the gas-phase ion-pair formation e⁻ + EtCpH → EtCp⁺ + H⁻ + e⁻ (parent molecule: 1-ethylcyclopentadiene) was studied in ωB97M-V//ωB97X-D3(BJ) (remark: not checked against measurements; a ground state's spin is unsure), where its thermochemical threshold at 0 K equals 10.55 eV. Within binary-encounter-Bethe (BEB) theory on Hartree-Fock orbitals with an ωB97M-V threshold, gaseous Si2Cl6 (name: hexachlorodisilane (HCDS)) (remark: not checked against measurements) is found to have a peak electron-impact total ionization cross section (TICS) of 22.2 Å² and an incident electron energy at maximum ionization cross section of 72 eV. A Cl atom (bonded to 3 Mo of the surface) of reacted SiCl4 (split into Cl3Si (on O) and Cl (on Mo)) on half-monolayer (2×1) phase of O in triply coordinated sites on Mo(110) (θ = 0.89 nm⁻²) was studied in r2SCAN+rVV10 (remark: other products may be lower), where its closest Cl–Mo contact distance to the surface equals 2.48 Å, its longest adsorbate–surface Cl–Mo bond equals 2.63 Å and its height h above the top non-H atom of the adsorbate-free slab equals 0.8 Å. the dissociation of adsorbed SiH2SiH2 into 2 adsorbed SiH2 on Si-terminated TiSi(210) (b < c < a setting) was studied in optB88-vdW//rev-vdW-DF2 (remark: the same calculation in rev-vdW-DF2 missed its lab check; the saddle has no imaginary mode on a rigid slab), where its forward activation barrier from the adsorbed reactant equals 0.79 eV. Interstitial O in NTa in P-62m (most stable position, O coordination: 4 Ta + 6 N) was studied in r2SCAN, where its O LVM energy (lowest of 3 modes, fixed host) equals 82 meV, its O LVM energy (middle of 3 modes, fixed host) equals 83 meV and its energy of the highest of the three local vibrational modes of O in a frozen host lattice equals 85 meV. Within r2SCAN on HSE06 geometries, a Ga antisite on the N site in hexagonal GaN (charge +2, spin 1, about C3v symmetry, nucleus: Ga with 4 N at 1.92 to 1.95 Å, 5.01 Å from the atom with the most spin, mean of 6 alike) (remark: the isotropic part lacks core polarization; in a test radical the isotropic part was over 25% off the all-electron value) is found to have a ⁶⁹Ga isotropic hyperfine coupling of 15.8 MHz and a ⁶⁹Ga anisotropic hyperfine parameter b (A∥ = a + 2b) of 2.02 MHz. the reaction SiH2Cl2* → SiH2Cl* + Cl* on Si-terminated ZrSi2(021) (axes c < a < b) was studied in optB88-vdW//rev-vdW-DF2 (remark: the same calculation in rev-vdW-DF2 missed its lab check; DFT didn't follow the whole path), where its forward activation barrier from the adsorbed reactant equals 0.24 eV and its energy of the activated complex relative to the reactant in the gas phase equals -0.27 eV. Within r2SCAN, the recoil ejection of Cl from the surface of β-Si3N4(0001) with 6.0 NH2 and 6.0 NH per nm², then modified (NH2 replaced by Cl: 0.7 per nm²) (Cl coordinated to 1 Si of the surface, topmost atom 0.48 Å higher, Cl kicked straight out along the normal, lateral cell area 1.50 nm², 0 K) is found to have a pre-kick Cl-Si surface-attachment bond length of 2.10 Å, a net atomic charge from Bader analysis of the Cl atom about to be kicked of -0.79 e and a mean Bader charge ⟨q_Si⟩ of its bonding partners before the recoil of 3.03 e. Within r2SCAN, 3C-SiC (F-43m) with Te on 3.12% of the Si sites (1.5×10²¹ cm⁻³) (periodic array of neutral dopants, at the undoped r2SCAN lattice, site symmetry -43m, no spin-orbit coupling) (remark: the same calculation in HSE06 missed its lab check; another form is close in energy, and other methods may prefer it) is found to have a theoretical energy gap change due to doping, between the band edges of host character of -0.101 eV. F on O's site next to Ti on Hf's site in HfSiO4 in I41/amd (charge +1, Cs symmetry) was studied in PBEsol at r2SCAN's lattice, where its fluorine–silicon bond distance in the defect center equals 1.662 Å. Si-Si bond scission by HF2⁻(aq) at the SiH2-SiH2 unit of cyclo-SiH2(SiH2)4 (a molecular model of a-Si) (extra explicit waters: 3, etchant: 1 M, mechanism: associative) was studied in LC-ωPBE-D3(BJ)/SMD//B3LYP-D4 (remark: this method missed its lab check; no saddle was found, so a constrained structure stands in for it; in ωB97M-V/SMD it lies below a neighboring minimum, so is no barrier from that side), where its free energy of the second transition state (Si–Si bond breaking) with respect to the isolated reactants at 25 °C equals 103.2 kJ/mol. Within optB88-vdW//rev-vdW-DF2, dissociation of adsorbed CH3NHC into adsorbed CH3NC and an adsorbed H atom on Ni-terminated δ-Ni2Si(100) (axes b < a < c) (remark: not checked against measurements) is found to have a reaction energy with each species adsorbed separately of -0.29 eV. Within RPBE on r2SCAN geometries, the recoil ejection of SiH from the surface of Si(111), with one H on each top Si atom, then modified (added H: 1.7 per nm²) (whole SiH group kicked along the outward surface normal, 3 Si–Si bonds to the surface, group's Si atom 1.50 Å below the topmost atom, 1.15 nm² cell, 0 K) (remark: the same calculation in r2SCAN missed its lab check on differences between elements' cohesive energies) is found to have a single-point removal energy of neutral SiH with no geometry optimization of 6.40 eV. Within r2SCAN with spin–orbit coupling + Boltzmann transport with a constant mean free path, H4Li4Rh in I4/m (r²SCAN geometry) (remark: the same calculation in r2SCAN missed its lab check; a component's sign depends on the scattering that is assumed) is found to have a normal Hall coefficient at 295 K (low field along a, negative for n-type conduction) of -0.470 ×10⁻¹⁰ m³/C, an ordinary weak-field Hall coefficient at 295 K with the field along the c axis (negative for electron-like carriers) of -9.06 ×10⁻¹⁰ m³/C and a directionally averaged low-field Hall coefficient R_0 at T = 295 K of -3.33 ×10⁻¹⁰ m³/C. an isolated system of one neutral nickel atom and one neutral rhenium atom (zero of energy at infinitely separated atoms, lowest electronic state obtained) was studied in scalar-relativistic ωB97M-V (remark: not checked against measurements), where its pair interaction energy at an interatomic distance of 0.8 Å equals 406.0 eV and its pair interaction energy at an interatomic distance of 0.9 Å equals 235.5 eV. An In atom (bonded to 6 O at 2.10 to 2.38 Å) in amorphous InGaZnO4 of low density (5.24 g/cm³) (defect-free, quenched sample 5) was studied in r2SCAN (remark: such values missed their lab check, which had only other elements; a learned potential made the glass; the sign means little, as η is near 1), where its ¹¹⁵In quadrupolar coupling constant C_Q equals -188 MHz and its EFG tensor asymmetry equals 0.93. the reaction SiH2CH3* → SiHCH3* + H* on Si-terminated tetragonal MoSi2(112) was studied in rev-vdW-DF2 (remark: this method missed its lab check; the saddle has no imaginary mode on a rigid slab), where its forward activation barrier from the adsorbed reactant equals 0.26 eV. A Ga atom (bonded to 4 O; 3.49 Å from the defect) at an O vacancy holding one H (charge +1; as H on metal; the missing O was bonded to 3 Ga; nearest metals Ga at 1.7 Å, Ga at 1.8 Å, Ga at 2.2 Å, Ga at 3.5 Å and Ga at 3.5 Å) in amorphous Ga-Zn oxide (Ga:Zn = 5:1) was studied in HSE06 on r2SCAN geometries (remark: such values missed their lab check; a learned potential made the glass), where its ⁷¹Ga quadrupole coupling C_Q (eQV_zz/h) equals -15.8 MHz. detachment of acac from SiH in SiHOC(CH3)(CHC(CH3)(O))* on Ru(0001), with both fragments remaining adsorbed (acac: acetylacetonate) was studied in rev-vdW-DF2 (remark: this method missed its lab check), where its forward activation barrier from the adsorbed reactant equals 0.42 eV. An O atom (in CO2; bonded to C) of reacted CO2 (turned into C2H3O2 (with CH3 from the slab, on Si)) on SiO2(101) (α-cristobalite, OSiMe3: 2.4 nm⁻², OH: 2.4 nm⁻²) (θ = 0.61 nm⁻²) was studied in HSE06 ΔSCF on r2SCAN+rVV10 geometries (remark: its lab check passed, but had no case like this; one of several forms of this termination; other products may be lower), where its O 1s core ionization energy (relative to the vacuum level of the surface with no adsorbate, calibrated using one experimental peak) equals 537.08 eV and its binding energy offset of the oxygen 1s photoemission peak from the substrate's own peak equals -0.14 eV. Within PBE0-D3(BJ) on r2SCAN+rVV10 geometries, the reaction Si-N + H2S → Si-SH + H-N of one molecule with one Si-N bond in amorphous SiN:H containing 20 at.% hydrogen (modeled as Si44N62H26) (for one representative 1.75 Å Si–N bond, attacked Si coordinated by 4 N, leaving N by 3 Si, at 112° and 124° to the breaking bond) (remark: not checked against measurements; the glass is a bond-switching model) is found to have an energy of the pre-reaction complex relative to the gas-phase molecule and the bare glass of 0.55 eV. one F atom replacing one O atom in amorphous In-Ga-Zn oxide (In:Ga:Zn atomic ratio 3:2:1) (at an O position whose bonds measured 1.85 and 1.88 Å to Ga and 2.20 Å to In before the defect was introduced) was studied in r2SCAN (remark: a learned potential made the glass; not checked against measurements; one site in one model), where its reaction energy for filling the oxygen vacancy with ½F2 (charge state 0 → +1, Fermi level at the CBM, negative if favorable) equals -5.04 eV and its reaction energy for filling the oxygen vacancy with ½F2 (charge state +2 → +1, Fermi level at the CBM, negative if favorable) equals -3.91 eV. Within HSE06, interstitial Mo in tausonite (O3SrTi) (remark: a lower state may be missing; less sure for a partly filled d or f shell; an unsure finite-size correction; the host's gap is unsure; this method missed its lab check) is found to have a (6+/5+) level relative to the valence band maximum of 1.57 eV and a (6+/5+) level's depth below the conduction band minimum of 1.76 eV. Within HSE06 on r2SCAN geometries, a Zn atom (bonded to 4 O at 1.92 to 2.12 Å) in amorphous ternary oxide containing gallium and zinc in a mole ratio of 1 to 2 (quenched, defect-free, sample ID 1) (remark: such values missed their lab check; a learned potential made the glass) is found to have a ⁶⁷Zn quadrupolar coupling constant C_Q of -20.8 MHz.